Simulation summary

V2MoGe in P42/mmc was studied in r²SCAN, where its DOS at E_F equals 0.39 per eV per atom.
Within r²SCAN, Mg3Ir in Pnma is found to have a per-atom electron population of the occupied Ir(5d) states of 8.9 and an Ir 5d-band center vs. E_F (occupied states) of -2.27 eV.
PbInS2Cl in P21/m was studied in r²SCAN+rVV10, where its ΔH_f equals -0.88 eV/atom.
BaAg2Cl6 in Immm was studied in r²SCAN+rVV10, where its width of the hyperbolic frequency range equals 0.35 eV and its ⟨ε_2^inter⟩ (800–2500 nm) equals 3.3.